Calculated properties

r²SCAN+rVV10 gives monoclinic SSeTe₂Y₄ (P2/m, No. 10) an absorption cross section per particle volume (C_abs/V) for a small sphere immersed in water, 400 to 700 nm of 29 μm²/μm³ and an absorption cross section per particle volume (C_abs/V) for a small sphere immersed in water, 700 to 1350 nm of 8.6 μm²/μm³.